First-principles data

The etch step (*Si)2(*SiH)SiF + H2O2(g) → (*Si)2SiF(OH) + *SiH(OH) (H2O2 breaking the Si-Si dimer bond) on mono-H-terminated Si(100)-(2×1) (one H bonded to each dimer atom) (1.18 nm^2 surface supercell) was studied in transition-state theory on r2SCAN+rVV10 (remark: this method missed its lab check on barriers; a higher saddle may lie on the way; a lower path may exist; a structure isn't fully relaxed; other bonds change too), where its log10 of the reaction rate per free site (s⁻¹) from the gas at 1 Torr and 25 °C equals -11.4, its log10 of the reaction rate per free site (s⁻¹) from the gas at 1 Torr and 250 °C equals -5.7 and its log10 of the reaction rate per free site (s⁻¹) from the gas at 1 Torr and 600 °C equals -2.4.

Within transition-state theory on ωB97M-V//r2SCAN+rVV10 with a CCSD(T) cluster correction, the reaction O-Si(nPr)(OMe)2* + H → O-Si(OMe)2* + C3H8 (ligand's removal by a hydrogen atom; following O-H* + Si(nPr)(OMe)3 → O-Si(nPr)(OMe)2* + MeOH; the grafted Si is bonded to one O of the surface) on α-cristobalite SiO₂(101) surface with a single-silanol density of 4.9 nm⁻² (periodic surface cell, 1.63 nm²) (remark: not checked against measurements) is found to have a log10 of the reaction rate per free site in s⁻¹ from the gas at 1 Torr and 100 °C of -15.6, a log10 of the reaction rate per free site in s⁻¹ from the gas at 1 Torr and 200 °C of -11.1, a log10 of the reaction rate per free site in s⁻¹ from the gas at 1 Torr and 300 °C of -8.3 and a log10 of the reaction rate per free site in s⁻¹ from the gas at 1 Torr and 400 °C of -6.2.

Within transition-state theory on RPBE//r2SCAN+rVV10, the reaction GeH4(g) + Cl* → H* + GeH3Cl(g) (exchange with a surface group; the two bonds swap partners) at a surface Sn atom next to Ge on Cl-covered Ge(001)-2×1 (2.56 nm² cell) (remark: not checked against measurements) is found to have a log10 of the reaction rate per free site in s⁻¹ from the gas at 1 Torr and 300 °C of -13.9, a log10 of the reaction rate per free site in s⁻¹ from the gas at 1 Torr and 400 °C of -11.4 and a log10 of the reaction rate per free site in s⁻¹ from the gas at 1 Torr and 500 °C of -9.6.

The reaction Al(CH3)3(g) + H* → Al(CH3)2* + CH4(g) (exchange with a surface group; the molecule's C atom bonds to the surface group's H atom, and the rest of the molecule stays on the surface) at a surface N atom on H-covered GaN(000-1) surface (H-covered to 0.75 monolayer, 1.05 nm² periodic surface cell) was studied in transition-state theory on r2SCAN+rVV10 (remark: not checked against measurements), where its log10 of the reaction rate per free site in s⁻¹ from the gas at 1 Torr and 700 °C equals 3.9, its log10 of the reaction rate per free site in s⁻¹ from the gas at 1 Torr and 900 °C equals 3.2, its log10 of the reaction rate per free site in s⁻¹ from the gas at 1 Torr and 1100 °C equals 2.7, its base-10 logarithm of the rate constant (s⁻¹) at 700 °C, with the adsorbed state as the initial state equals 6.6, its base-10 logarithm of the rate constant (s⁻¹) at 900 °C, with the adsorbed state as the initial state equals 7.8 and its base-10 logarithm of the rate constant (s⁻¹) at 1100 °C, with the adsorbed state as the initial state equals 8.6.